CrIr₂Rh [I4̄m2], (100) slab, thickness t = 3.8 Å by PBEsol+DMFT → theoretical band gap 0.00 eV
Au₃Sb₂, (0001)-oriented slab, ~8 Å thick, outermost Au replaced by Ni by PBEsol+SOC → theoretical band gap 0.00 eV
Ag₂HgGeSeTe₃ [Cm], (010) slab, thickness t = 8.9 Å by HSE06 → theoretical band gap 1.62 eV
Hf4O, (010) film, about 14 Å thick, with Sn for the outermost Hf by HSE12s → theoretical band gap 0.00 eV
Zr4N5 [C2/m], (001) surface, 20.4 Å film by HSEsol → theoretical band gap 0.00 eV
AgCuIn₄ [P4/mmm] by HSE12+SOC → theoretical band gap 0.00 eV
Al3PAs2 [Cmc21], (110) surface, 11.9 Å film by HSE12 → theoretical band gap 2.65 eV
ScTiGe₄ [Amm2], (010) slab, thickness t = 7.5 Å by HSE06 → theoretical band gap 0.00 eV
YCo2Ga2 [I4/mmm], (100) surface, 6.0 Å film by HSE06 → theoretical band gap 0.00 eV
MgIr₂O₆ [P4₂/mnm], (001) slab, thickness t = 18.5 Å by LDA → theoretical band gap 0.00 eV
Pd₅AuAl₆ [P2/m], (001) slab, thickness t = 19.5 Å by PBEsol → theoretical band gap 0.00 eV
Ta4RhCo [P4/mcc], (101) surface, 3.9 Å film by HSE06 → theoretical band gap 0.00 eV
Rh₅Cu [C2/m], (010) slab, thickness t = 7.5 Å by HSE06 → theoretical band gap 0.00 eV
ZrTiNb₂Mn₈ [P3m1] by PBEsol → theoretical band gap 0.00 eV
MoNi3 [Pmmn] by OFR2 → theoretical band gap 0.00 eV
Pu₂Ni₂Sn [P4/mbm], (100) slab, thickness t = 3.5 Å by LDA (remark: not the ground state) → theoretical band gap 0.00 eV